## CoMn2CrTa2 [C2/m, monoclinic]
PBEsol+SOC results
density of states within about 0.4 eV of the Fermi level: 1.251 states/eV per atom
energy of mixing from Ta2CrMn3 and Ta2CrCo3 in the R-3m structure: -11.18 meV/atom

## Sc3HfZr2Ni6 [C2/m], +2% biaxial strain in the (001) plane, other dimensions held
HISS results
density of states within about 0.4 eV of the Fermi level: 0.488 states/eV per atom
energy relative to the unstrained cell: 10.22 meV/atom
mean in-plane stress, positive in tension: 4.859 GPa

## La4Ga2Si3Ge3 [C2]
WC results
density of states within about 0.4 eV of the Fermi level: 0.419 states/eV per atom

## ordered MnCoHf0.5Zr0.5Si2 [C222, orthorhombic]
DFT (PBEsol) results
density of states within about 0.4 eV of the Fermi level: 0.917 states/eV per atom
shear modulus (Hill average): 85.88 GPa
Young's modulus (Hill average): 224.8 GPa
highest zone-centre vibration of the computed cell: 495.6 cm⁻¹
Poisson's ratio (Hill average): 0.309
longitudinal speed of sound in a polycrystal: 6.428 km/s

## IrWNbO9 [P3m1, trigonal]
hybrid DFT (HSE06) results
density of states within about 0.4 eV of the Fermi level: 0.241 states/eV per atom

## AlTa3C2 MAX phase, uniaxially strained by +1.5% along [1-100], zero transverse strain
AM05 results
density of states within about 0.4 eV of the Fermi level: 0.211 states/eV per atom

## Bi3In6Te2Se [C2/m, monoclinic]
DFT (r2SCAN) results
density of states within about 0.4 eV of the Fermi level: 0.371 states/eV per atom
highest zone-centre vibration of the computed cell: 125.9 cm⁻¹

## AlTa3B8 [P6/mmm, hexagonal]
DFT (LDA) results
density of states within about 0.4 eV of the Fermi level: 0.228 states/eV per atom

## NbTa4MoC6 [P3m1, trigonal]
DFT (PBEsol) results
density of states within about 0.4 eV of the Fermi level: 0.378 states/eV per atom
shear modulus (Hill average): 220.0 GPa
Young's modulus (Hill average): 543.6 GPa
elastic constant C11: 617.3 GPa
elastic constant C12: 182.0 GPa
elastic constant C13: 228.4 GPa

## Zr3CuAu5Al3 [Imm2]
DFT (PBEsol) results
density of states within about 0.4 eV of the Fermi level: 0.311 states/eV per atom

## Ti6CuRu2Zn3 [Cmmm]
DFT (r2SCAN) results
density of states within about 0.4 eV of the Fermi level: 0.679 states/eV per atom
highest zone-centre vibration of the computed cell: 292.1 cm⁻¹
energy of mixing from Ti2RuZn and Ti2CuZn in the P4/mmm structure: 9.947 meV/atom

## ZrY2N3 [C2/m, monoclinic]
HSEsol results
density of states within about 0.4 eV of the Fermi level: 0.160 states/eV per atom

## Zn3Co6Si2Ge [Cmmm, orthorhombic], biaxial ε∥ = -2%, (001) plane
DFT (r2SCAN) results
density of states within about 0.4 eV of the Fermi level: 0.490 states/eV per atom
energy relative to the unstrained cell: 2.504 meV/atom
mean in-plane stress, positive in tension: -2.245 GPa

## GaZn2Rh6Hf3 [Immm, orthorhombic]
DFT (r2SCAN) results
density of states within about 0.4 eV of the Fermi level: 0.438 states/eV per atom

## Ru3NiZn2Ca4 [Cm, monoclinic]
HISS results
density of states within about 0.4 eV of the Fermi level: 0.338 states/eV per atom
energy of mixing from Ca2ZnNi2 and Ca2ZnRu2 in the Immm structure: 58.14 meV/atom

## Au3O2 [R-3m, rhombohedral]
hybrid DFT (HSE06) results
density of states within about 0.4 eV of the Fermi level: 0.345 states/eV per atom

## Au2VNb2 [Fmmm, orthorhombic]
DFT (r2SCAN) results
density of states within about 0.4 eV of the Fermi level: 0.690 states/eV per atom

## GaCu3 [Pm-3m, cubic]
hybrid DFT (HSE06) results
density of states within about 0.4 eV of the Fermi level: 0.250 states/eV per atom

## nine-layer rhombohedral barium ruthenate, uniaxially strained by +0.8% along [0001]
DFT (PBEsol) results
density of states within about 0.4 eV of the Fermi level: 0.587 states/eV per atom
energy relative to the unstrained cell: 0.559 meV/atom
uniaxial stress, positive in tension: 1.711 GPa

## AuRh [Fddd, orthorhombic]
OFR2 results
density of states within about 0.4 eV of the Fermi level: 1.155 states/eV per atom
spin polarisation near the Fermi level: -8.37 %
largest spin moment on one atom: 0.843 μB

## NbTiB2 [Pm, monoclinic]
DFT (PBEsol) results
density of states within about 0.4 eV of the Fermi level: 0.410 states/eV per atom
highest zone-centre vibration of the computed cell: 707.0 cm⁻¹
energy of mixing from NbB and TiB in the Cmcm structure: -9.637 meV/atom

## Ag2ZnLu3Li3 [P-6, hexagonal]
vdW-DF-cx results
density of states within about 0.4 eV of the Fermi level: 0.815 states/eV per atom

## ordered Ba3Sn0.5Ge1.5Pb [C2, monoclinic]
DFT (LDA) results
density of states within about 0.4 eV of the Fermi level: 0.481 states/eV per atom

## CuTi2 [Fmmm, orthorhombic]
AM05 results
density of states within about 0.4 eV of the Fermi level: 0.807 states/eV per atom